1. dicopper oxide (space group Pn-3m): r²SCAN+D4 Poisson's ratio (Hill average) 0.476, longitudinal speed of sound in a polycrystal 4.770 km/s, transverse speed of sound in a polycrystal 1.023 km/s, elastic Debye temperature 149.1 K; vs expt.: Poisson's ratio 0.453 (Cu2O type, 293 K, Hill average from single-crystal elastic constants, ultrasonic pulse), longitudinal speed of sound 4.5 km/s (single crystal), Debye temperature 188 K (cuprite, 298 K)
2. rock-salt hafnium(IV) carbide, at 3 GPa: PBEsol Poisson's ratio (Hill average) 0.206, longitudinal speed of sound in a polycrystal 6.371 km/s, transverse speed of sound in a polycrystal 3.876 km/s, elastic Debye temperature 554.4 K; vs expt.: HfC (Fm-3m) at ambient pressure: Debye temperature 553 K (from elastic constants, per gram-atom basis, average or preferred value); HfC (cubic, Fm-3m) at ambient pressure: Poisson's ratio 0.18
3. cubic perovskite lead metagermanate: r²SCAN Poisson's ratio (Hill average) 0.243, longitudinal speed of sound in a polycrystal 6.256 km/s, transverse speed of sound in a polycrystal 3.646 km/s, elastic Debye temperature 537.1 K
4. cesium cadmium tribromide (space group Pm-3m), keeping the CsPbBr3 lattice: PBEsol Poisson's ratio (Hill average) 0.199, longitudinal speed of sound in a polycrystal 2.070 km/s, transverse speed of sound in a polycrystal 1.269 km/s, elastic Debye temperature 121.6 K
5. cubic Laves phase LuAl2: r²SCAN Poisson's ratio (Hill average) 0.189, longitudinal speed of sound in a polycrystal 5.300 km/s, transverse speed of sound in a polycrystal 3.284 km/s, elastic Debye temperature 403.7 K; vs expt.: Debye temperature 384 K (MgCu2 type, calorimetric, specific heat)
6. Ca3NbO4 (space group Pm-3m): PET-OMat-S (machine-learned potential) Poisson's ratio (Hill average) 0.203, longitudinal speed of sound in a polycrystal 6.924 km/s, transverse speed of sound in a polycrystal 4.225 km/s, elastic Debye temperature 585.5 K
7. ordered Ba0.5Sr0.5MnO3 (space group Fm-3m): PBEsol (remark: not the ground state) Poisson's ratio (Hill average) 0.237, longitudinal speed of sound in a polycrystal 7.271 km/s, transverse speed of sound in a polycrystal 4.267 km/s, elastic Debye temperature 628.0 K
8. GeC7 (space group P-43m): PBE Poisson's ratio (Hill average) 0.137, Vickers hardness (empirical estimate) 46.06 GPa, longitudinal speed of sound in a polycrystal 12.73 km/s, transverse speed of sound in a polycrystal 8.253 km/s, elastic Debye temperature 1392 K